{"formula": "NaPbSeCl", "sg": "R3m", "xc": "WC", "mean electron mass [m_e]": 0.34}
{"formula": "In₄Ga₃AlP₈", "sg": "P4̄m2", "xc": "rev-vdW-DF2", "mean electron mass [m_e]": 0.09}
{"formula": "Ca₂Nb₂O₇ (calcium pyroniobate)", "sg": "C2/m", "xc": "r²SCAN", "remark": "doubtful", "mean electron mass [m_e]": 2.49}
{"formula": "Cu4TiTe4", "sg": "I-42m", "xc": "TASK", "mean electron mass [m_e]": 0.78}
{"formula": "ScAl4N5", "sg": "I4/m", "xc": "r²SCAN", "mean electron mass [m_e]": 0.49}
{"formula": "SrYAgSe₃", "sg": "Cmcm", "xc": "GGA-PBEsol", "mean electron mass [m_e]": 0.73}
{"formula": "PbSi₃Ge₈", "sg": "P1", "xc": "r²SCAN", "remark": "doubtful", "mean electron mass [m_e]": 0.13}
{"formula": "Al₃As₂Sb", "sg": "P3m1", "xc": "PBEsol+D3", "remark": "doubtful", "mean electron mass [m_e]": 0.32}
{"formula": "K3NaC4N4", "sg": "Pm", "xc": "MGGAC", "mean electron mass [m_e]": 1.74}
{"formula": "CsBrCl₂ (cesium dichlorobromide)", "sg": "P6₃/mmc", "xc": "r²SCAN", "mean electron mass [m_e]": 1.91}
{"formula": "Sr₂SeF₂", "sg": "I4/mmm", "xc": "MS-PBEl", "remark": "doubtful", "mean electron mass [m_e]": 0.61}
{"formula": "RbSrH₂F", "sg": "P4/mmm", "xc": "GGA-PBEsol", "mean electron mass [m_e]": 0.47}